Simulation summary

PET-OMAD-S (machine-learned potential) gives ordered Hf0.5Zr0.5TiGe (space group P21/m, #11) ((2+2) SL) a polycrystalline shear modulus in the Voigt-Reuss-Hill approximation of 47.10 GPa, a modulus of elasticity (Hill average) of 125.0 GPa, a νH of 0.327, a longitudinal wave speed cL in a polycrystal of 4.754 km s⁻¹, a polycrystalline shear wave velocity of 2.412 km s⁻¹ and an elastic-constant Debye temperature TD of 310.3 K. MACE-MPA-0 (machine-learned potential) predicts that Mn4FeCoGe2 (space group P-4m2, #115) ((1+1) SL) has a polycrystalline shear modulus in the Voigt-Reuss-Hill approximation of 78.91 GPa, a modulus of elasticity (Hill average) of 198.8 GPa, a νH of 0.260, a longitudinal wave speed cL in a polycrystal of 5.383 km s⁻¹, a polycrystalline shear wave velocity of 3.067 km s⁻¹ and an elastic-constant Debye temperature TD of 444.9 K. PET-OMat-S (machine-learned potential) predicts that TaMoMnGe (space group F-43m, #216) has a polycrystalline shear modulus in the Voigt-Reuss-Hill approximation of 62.82 GPa, a modulus of elasticity (Hill average) of 168.7 GPa, a C11 of 228.3 GPa, a C12 of 154.6 GPa, a C44 of 89.74 GPa and a highest zone-center phonon frequency of the computed cell of 222.2 cm-1. SevenNet-l3i5 (machine-learned potential) predicts that NaLaNiCuAs2 (space group P-6m2) (2 + 2 superlattice) has a polycrystalline shear modulus in the Voigt-Reuss-Hill approximation of 23.56 GPa, a modulus of elasticity (Hill average) of 60.07 GPa, a C11 of 116.2 GPa, a C12 of 53.17 GPa, a C13 of 27.42 GPa and a C33 of 36.34 GPa. MACE-MPA-0 (machine-learned potential) gives ordered Ag2In0.5Ga0.5 (space group Amm2, #38) ((1+1) SL) a polycrystalline shear modulus in the Voigt-Reuss-Hill approximation of 15.31 GPa, a modulus of elasticity (Hill average) of 42.54 GPa, a highest zone-center phonon frequency of the computed cell of 137.2 cm-1, a νH of 0.390, a longitudinal wave speed cL in a polycrystal of 3.044 km s⁻¹ and a polycrystalline shear wave velocity of 1.295 km s⁻¹. PET-OMat-S (machine-learned potential) predicts that NbW3 (space group Immm, #71) has a polycrystalline shear modulus in the Voigt-Reuss-Hill approximation of 104.0 GPa, a modulus of elasticity (Hill average) of 275.6 GPa, a νH of 0.325, a longitudinal wave speed cL in a polycrystal of 4.995 km s⁻¹, a polycrystalline shear wave velocity of 2.542 km s⁻¹ and an elastic-constant Debye temperature TD of 332.3 K. SevenNet-l3i5 (machine-learned potential) predicts that AgLaPd2Al2 (space group P-3m1, #164) has a polycrystalline shear modulus in the Voigt-Reuss-Hill approximation of 22.61 GPa, a modulus of elasticity (Hill average) of 62.94 GPa, a C11 of 153.1 GPa, a C12 of 98.20 GPa, a C13 of 72.50 GPa and a C33 of 108.1 GPa. MACE-MPA-0 (machine-learned potential) gives Zr2Ta2FeCo (space group P4212, #90) ((1+1) SL) a polycrystalline shear modulus in the Voigt-Reuss-Hill approximation of 43.82 GPa, a modulus of elasticity (Hill average) of 121.0 GPa, a νH of 0.381, a longitudinal wave speed cL in a polycrystal of 4.597 km s⁻¹, a polycrystalline shear wave velocity of 2.015 km s⁻¹ and an elastic-constant Debye temperature TD of 263.9 K.